the aqueous oxidation of the Si-Si bond of SiH(SiH3)(OH)-SiH3 (a cluster model of silicon) by H2O2 with NH3, 3 further explicit waters, etchant at 1 mol/L, its parts already together, multistep oxidation by ωB97M-V/SMD//B3LYP-D4 (remark: this method missed its lab check) => activation free energy at 25 °C (largest rise from the reactants or any earlier minimum) 48.5 kJ/mol, log10 of the per-bond transition state theory rate in s⁻¹ at 25 °C with 1 M preformed etchant complex 4.3
the aqueous cleavage of the Si-O bond of Si(NH2)2(OH)-OSiH3 (a cluster model of silicon oxynitride) by H2F3⁻, 3 further explicit waters, etchant at 1 mol/L, associative path by r2SCAN-D4/SMD//B3LYP-D4 (remark: this method missed its lab check; probably overstates the barrier, as another protonated group would leave first) => activation free energy at 25 °C (largest rise from the reactants or any earlier minimum) 88.1 kJ/mol, log10 of the Eyring rate constant per bond (s⁻¹) at 25 °C and 1 M etchant -2.6
aqueous reaction of water with the SnO2 model cluster Sn(OH)F2-OSn(OH)3 that breaks the Sn–O bond, hydrolyzed in pure water, 3 more waters included explicitly by LC-ωPBE-D3(BJ)/SMD//B3LYP-D4 (remark: this method missed its lab check; the metal has fewer neighbors than in many solids, so may react far more easily than its film; the metal may hold too few waters; ωB97M-V's barriers on metals are below measured ones; forms with a further bridge, which can be much lower, were left out) => activation free energy at 25 °C (largest rise from the reactants or any earlier minimum) 53.0 kJ/mol, log10 of the per-bond transition state theory rate in s⁻¹ at 25 °C in pure H2O 3.5
HF-mediated Si–O bond scission in the SiO2 model cluster Si(OH)2F-OSiH3 in water, 1 supplementary explicit water, [etchant] 1 mol/L, associative route offered as an alternative to the lowest one found by LC-ωPBE-D3(BJ)/SMD//B3LYP-D4 (remark: this method missed its lab check; a structure keeps a stray imaginary mode) => activation free energy at 25 °C (largest rise from the reactants or any earlier minimum) 63.8 kJ/mol
HF2⁻ attack on cluster-modeled low-k organosilicate (Si(OH)3-CH3) in water with Si-C bond rupture, 6 extra explicit H2O, [etchant] = 1 M, associative alternative to the lowest pathway found by LC-ωPBE-D3(BJ)/SMD//B3LYP-D4 (remark: this method missed its lab check) => activation free energy at 25 °C (largest rise from the reactants or any earlier minimum) 161.7 kJ/mol
acidic Al–Sb hydrolysis (cluster: AlCl2(H2O)-SbH2, model for: AlSb, etchant: aq. H3O⁺), hydrolysis reaction, 3 additional explicit waters, etchant concentration 1 mol/L by r2SCAN-D4/SMD//B3LYP-D4 (remark: this method missed its lab check; the metal has fewer neighbors than in many solids, so may react far more easily than its film; the metal may hold too few waters; ωB97M-V's barriers on metals are below measured ones) => activation free energy at 25 °C (largest rise from the reactants or any earlier minimum) 35.2 kJ/mol, log10 of the Eyring rate constant per bond (s⁻¹) at 25 °C and 1 M etchant 6.6
the aqueous cleavage of the Si-C bond of Si(OH)2F-CH2SiH3 (a cluster model of SiC or SiCO) by H3PO4, 3 further explicit waters, etchant at 1 mol/L, associative path by ωB97M-V/SMD//B3LYP-D4 (remark: this method missed its lab check) => activation free energy at 25 °C (largest rise from the reactants or any earlier minimum) 165.1 kJ/mol, log10 of the Eyring rate constant per bond (s⁻¹) at 25 °C and 1 M etchant -16.1, log10 of the dilute-limit bimolecular TST rate constant per bond in M⁻¹ s⁻¹ at 25 °C -16.1
the aqueous oxidation of the Si-H bond of Si-H on the dimer of a nine-atom cage cut from Si(100) and capped with H (a cluster model of silicon) by ClO⁻, 3 further explicit waters, etchant at 1 mol/L, multistep oxidation by ωB97M-V/C-PCM//B3LYP-D4 (remark: this method missed its lab check; only the oxidant's O transfer was searched, and its Cl transfer may be much faster) => activation free energy at 25 °C (largest rise from the reactants or any earlier minimum) 87.9 kJ/mol, log10 of the Eyring rate constant per bond (s⁻¹) at 25 °C and 1 M etchant -2.6
the aqueous cleavage of the Si-H bond of Si(SiH3)F2-H (a cluster model of silicon) by OH⁻ with N(CH3)4⁺, 3 further explicit waters, etchant at 1 mol/L, its parts already together, associative path by LC-ωPBE-D3(BJ)/SMD//B3LYP-D4 (remark: this method missed its lab check; another path, with a much lower barrier, may be taken instead) => activation free energy at 25 °C (largest rise from the reactants or any earlier minimum) 68.7 kJ/mol, log10 of the per-bond transition state theory rate in s⁻¹ at 25 °C with 1 M preformed etchant complex 0.8
reaction SiF3-OHf(OH)3 + HF (aqueous Si–O cleavage, Hf silicate cluster model), associative pathway, 3 additional explicit waters, etchant concentration 1 mol/L by ωB97M-V/SMD//B3LYP-D4 (remark: this method missed its lab check; the metal has fewer neighbors than in many solids, so may react far more easily than its film; the metal may hold too few waters; forms with a further bridge, which can be much lower, were left out) => activation free energy at 25 °C (largest rise from the reactants or any earlier minimum) 43.3 kJ/mol, log10 of the Eyring rate constant per bond (s⁻¹) at 25 °C and 1 M etchant 5.2
wet hydrolysis step breaking the Si–C bond of Si(OH)3–C6H5, a low-k film cluster model with or without prior plasma exposure, alt. to lowest path found, direct mechanism with no adduct intermediate, pure H₂O, 3 additional explicit H₂O by PBE0-D3(BJ)/SMD//B3LYP-D4 (remark: this method missed its lab check) => activation free energy at 25 °C (largest rise from the reactants or any earlier minimum) 152.1 kJ/mol
GeH3-SiH3 Ge-Si bond oxidation by peracetic acid (PAA) with HF in water, cluster model of SiGe, 3 extra waters included explicitly, relative to the preassociated etchant at 1 M, single-step oxidation path by PBE0-D3(BJ)/SMD//B3LYP-D4 (remark: this method missed its lab check; ωB97M-V's barriers for Ge and SiGe are far above those from measured etch rates) => activation free energy at 25 °C (largest rise from the reactants or any earlier minimum) 104.1 kJ/mol, log10 of the per-bond transition state theory rate in s⁻¹ at 25 °C with 1 M preformed etchant complex -5.4
aqueous cleavage of the Si-O bond of Si(OSi(OH)3)F2-OSi(OH)3 (a cluster model of SiO2) by HF2⁻, associative pathway, 3 additional explicit waters, etchant concentration 1 mol/L by ωB97M-V/C-PCM//B3LYP-D4 (remark: this method missed its lab check) => activation free energy at 25 °C (largest rise from the reactants or any earlier minimum) 30.8 kJ/mol, log10 of the Eyring rate constant per bond (s⁻¹) at 25 °C and 1 M etchant 7.4
breaking by HF2⁻ in the presence of NH4⁺, in water, of the Si-Si bond of an edge Si(OH)2-Si on a ten-atom silicon cage capped with H (a (100)-face cluster model of silicon), with 3 extra water molecules treated explicitly, 1 mol L⁻¹ preassembled etchant, via an associative pathway by PBE0-D3(BJ)/SMD//B3LYP-D4 (remark: this method missed its lab check) => activation free energy at 25 °C (largest rise from the reactants or any earlier minimum) 55.0 kJ/mol, log10 of the per-bond transition state theory rate in s⁻¹ at 25 °C with 1 M preformed etchant complex 3.2
aqueous cleavage of the Si-Si bond of Si(OH)-Si at a corner of a ten-atom cage cut from silicon and capped with H, as on a (111) face (a cluster model of silicon) by F⁻ with NH4⁺, with 3 extra water molecules treated explicitly, 1 mol L⁻¹ preassembled etchant, via an associative pathway by ωB97M-V/C-PCM//B3LYP-D4 (remark: this method missed its lab check) => activation free energy at 25 °C (largest rise from the reactants or any earlier minimum) 67.0 kJ/mol, log10 of the per-bond transition state theory rate in s⁻¹ at 25 °C with 1 M preformed etchant complex 1.1
the aqueous cleavage of the Hf-O bond of Hf(OSiH3)2(OH)-OSiH3 (a cluster model of a silicate of Hf) by F⁻, 3 further explicit waters, etchant at 1 mol/L, a path on which the metal first binds the new group by ωB97M-V/SMD//B3LYP-D4 (remark: this method missed its lab check; the metal has fewer neighbors than in many solids, so may react far more easily than its film; the metal may hold too few waters; ωB97M-V's barriers on metals are below measured ones; forms with a further bridge, which can be much lower, were left out) => activation free energy at 25 °C (largest rise from the reactants or any earlier minimum) 63.5 kJ/mol, log10 of the Eyring rate constant per bond (s⁻¹) at 25 °C and 1 M etchant 1.7
HF-mediated Hf–O bond scission in the HfO2 model cluster Hf(OH)3-OHf(OH)3 in water, 4 additional explicit water molecules, 1 M etchant, alternative to the lowest pathway found, incoming group binds to the metal first by PBE0-D3(BJ)/SMD//B3LYP-D4 (remark: this method missed its lab check; the metal has fewer neighbors than in many solids, so may react far more easily than its film; the metal may hold too few waters; ωB97M-V's barriers on metals are below measured ones; forms with a further bridge, which can be much lower, were left out) => activation free energy at 25 °C (largest rise from the reactants or any earlier minimum) 59.7 kJ/mol
aqueous oxidation of the Ge-Ge bond of Ge(OGeH3)2(GeH3)-GeH3 (a cluster model of germanium under its native oxide) by H2O2, extra explicit H2O: 3, etchant: 1 mol/L, reaction type: multistep oxidation by r2SCAN-D4/SMD//B3LYP-D4 (remark: this method missed its lab check; ωB97M-V's barriers for Ge and SiGe are far above those from measured etch rates) => activation free energy at 25 °C (largest rise from the reactants or any earlier minimum) 88.2 kJ/mol, log10 of the Eyring rate constant per bond (s⁻¹) at 25 °C and 1 M etchant -2.7
H3PO4-assisted hydrolysis of the Ge–Ge bond in the germanium cluster model Ge(GeH3)2(OH)-GeH3 in aqueous solution, 3 added explicit waters, c(etchant) = 1 mol/L, direct no-adduct path instead of the lowest path located by r2SCAN-D4/SMD//B3LYP-D4 (remark: this method missed its lab check; ωB97M-V's barriers for Ge and SiGe are far above those from measured etch rates) => activation free energy at 25 °C (largest rise from the reactants or any earlier minimum) 141.6 kJ/mol
aqueous cleavage of the Si-P bond of SiH2(OH)-PH2 (a cluster model of phosphorus-doped silicon) by acid hydrolysis with H3O⁺, with 3 extra water molecules treated explicitly, 1 mol L⁻¹ etchant, direct pathway involving no adduct by DLPNO-CCSD(T)/CBS//B3LYP-D4 plus ωB97M-V/SMD solvation (remark: this method missed its lab check; probably too high, as the hydronium must stay beside the bond) => activation free energy at 25 °C (largest rise from the reactants or any earlier minimum) 79.4 kJ/mol, log10 of the Eyring rate constant per bond (s⁻¹) at 25 °C and 1 M etchant -1.1
F⁻ attack on a GeH2(SiH3)-SiH3 cluster representing SiGe with Ge–Si bond rupture in aqueous medium, with 6 extra water molecules treated explicitly, 1 mol L⁻¹ etchant, direct pathway involving no adduct by ωB97M-V/C-PCM//B3LYP-D4 (remark: this method missed its lab check; rough, as its top isn't a saddle; ωB97M-V's barriers for Ge and SiGe are far above those from measured etch rates) => activation free energy at 25 °C (largest rise from the reactants or any earlier minimum) 166.5 kJ/mol, log10 of the Eyring rate constant per bond (s⁻¹) at 25 °C and 1 M etchant -16.4
Si–N bond cleavage in the silicon nitride cluster model Si(NHSiH3)2(NH2)-NH2 by HF with H3PO4 in aqueous solution, 3 extra explicit H2O, [preassociated etchant] = 1 M, associative alternative to the lowest-energy path found by r2SCAN-D4/SMD//B3LYP-D4 (remark: this method missed its lab check; ωB97M-V's Si-N barriers are far below those from measured etch rates) => activation free energy at 25 °C (largest rise from the reactants or any earlier minimum) 42.8 kJ/mol
acidic Sn–O hydrolysis (cluster: Sn(OH)F2-OSn(OH)3, model for: SnO2, etchant: aq. H3O⁺), hydrolysis reaction, 3 additional explicit waters, etchant concentration 1 mol/L by LC-ωPBE-D3(BJ)/SMD//B3LYP-D4 (remark: this method missed its lab check; the metal has fewer neighbors than in many solids, so may react far more easily than its film; the metal may hold too few waters; ωB97M-V's barriers on metals are below measured ones; forms with a further bridge, which can be much lower, were left out) => activation free energy at 25 °C (largest rise from the reactants or any earlier minimum) 62.2 kJ/mol, log10 of the Eyring rate constant per bond (s⁻¹) at 25 °C and 1 M etchant 1.9
the aqueous cleavage of the Ge-O bond of Ge(OH)3-OGe(OH)3 (a cluster model of GeO2) by water, 2 further explicit waters, in pure water, an alternative to the lowest path found, associative path by ωB97M-V/SMD//B3LYP-D4 (remark: this method missed its lab check) => activation free energy at 25 °C (largest rise from the reactants or any earlier minimum) 59.5 kJ/mol
reaction SiF3-OTi(OH)3 + HF (aqueous Si–O cleavage, Ti silicate cluster model), associative pathway, 3 additional explicit waters, etchant concentration 1 mol/L by PBE0-D3(BJ)/SMD//B3LYP-D4 (remark: this method missed its lab check; the metal has fewer neighbors than in many solids, so may react far more easily than its film; the metal may hold too few waters; forms with a further bridge, which can be much lower, were left out) => activation free energy at 25 °C (largest rise from the reactants or any earlier minimum) 44.7 kJ/mol, log10 of the Eyring rate constant per bond (s⁻¹) at 25 °C and 1 M etchant 5.0
Si-O bond cleavage in Si(OH)3-OH by HF2⁻ in aqueous solution, associative pathway, 4 additional explicit waters, etchant concentration 1 mol/L by r2SCAN-D4/SMD//B3LYP-D4 (remark: this method missed its lab check) => activation free energy at 25 °C (largest rise from the reactants or any earlier minimum) 41.2 kJ/mol, log10 of the Eyring rate constant per bond (s⁻¹) at 25 °C and 1 M etchant 5.6
aqueous-phase scission of the silicon–germanium bond in Si(OH)3-GeH3 (a molecular model for SiGe) by the NH2O⁻ ion, associative pathway, 3 additional explicit waters, etchant concentration 1 mol/L by LC-ωPBE-D3(BJ)/SMD//B3LYP-D4 (remark: this method missed its lab check; ωB97M-V's barriers for Ge and SiGe are far above those from measured etch rates) => activation free energy at 25 °C (largest rise from the reactants or any earlier minimum) 45.8 kJ/mol, log10 of the Eyring rate constant per bond (s⁻¹) at 25 °C and 1 M etchant 4.8
the aqueous cleavage of the Ge-O bond of Ge(SiH3)3-OH (a cluster model of SiGe) by HF2⁻, 3 further explicit waters, etchant at 1 mol/L, associative path by ωB97M-V/C-PCM//B3LYP-D4 (remark: this method missed its lab check) => activation free energy at 25 °C (largest rise from the reactants or any earlier minimum) 52.9 kJ/mol, log10 of the Eyring rate constant per bond (s⁻¹) at 25 °C and 1 M etchant 3.5
the aqueous cleavage of the Zr-O bond of Zr(OH)3-OZr(OH)3 (a cluster model of ZrO2) by water, 4 further explicit waters, in pure water, hydrolysis by ωB97M-V/SMD//B3LYP-D4 (remark: this method missed its lab check; the metal has fewer neighbors than in many solids, so may react far more easily than its film; the metal may hold too few waters; ωB97M-V's barriers on metals are below measured ones; forms with a further bridge, which can be much lower, were left out) => activation free energy at 25 °C (largest rise from the reactants or any earlier minimum) 51.0 kJ/mol, log10 of the per-bond transition state theory rate in s⁻¹ at 25 °C in pure H2O 3.9
cleavage of the Si(OH)2-Si backbond by NH2O⁻ in water on an edge of the H-capped Si10 cage model of Si(100), associative pathway, 3 additional explicit waters, etchant concentration 1 mol/L by ωB97M-V/C-PCM//B3LYP-D4 (remark: this method missed its lab check) => activation free energy at 25 °C (largest rise from the reactants or any earlier minimum) 42.8 kJ/mol, log10 of the Eyring rate constant per bond (s⁻¹) at 25 °C and 1 M etchant 5.3
HF-mediated Ge–O bond scission in the GeO2 model cluster Ge(OGeH3)2(OH)-OGeH3 in water, associative pathway, 3 additional explicit waters, etchant concentration 1 mol/L by ωB97M-V/C-PCM//B3LYP-D4 (remark: this method missed its lab check) => activation free energy at 25 °C (largest rise from the reactants or any earlier minimum) 39.8 kJ/mol, log10 of the Eyring rate constant per bond (s⁻¹) at 25 °C and 1 M etchant 5.8
the aqueous oxidation of the Si-Si bond of SiH3-SiH3 (a cluster model of silicon) by Br2, 3 further explicit waters, etchant at 1 mol/L, one-step oxidation by LC-ωPBE-D3(BJ)/SMD//B3LYP-D4 (remark: this method missed its lab check) => activation free energy at 25 °C (largest rise from the reactants or any earlier minimum) 101.6 kJ/mol, log10 of the Eyring rate constant per bond (s⁻¹) at 25 °C and 1 M etchant -5.0